Simulation summary

HSE06 (relaxed in HSE06) + transition-state theory with r2SCAN prefactors gives O at an interstitial site in low-density amorphous InGaZnO₄, ρ = 4.75 g cm⁻³ (mean over sites) (remark: a learned potential made the glass; not checked against measurements; it may sooner change its charge at most sites; a lower hop is often missed) a log10 of the lowest-barrier hop rate per second, charge 0, O-O bond passing to another pair of O, at 100 °C of -7.7, a log10 of the lowest-barrier hop rate per second, charge 0, O-O bond passing to another pair of O, at 250 °C of -1.7 and a log10 of the lowest-barrier hop rate per second, charge 0, O-O bond passing to another pair of O, at 400 °C of 1.6.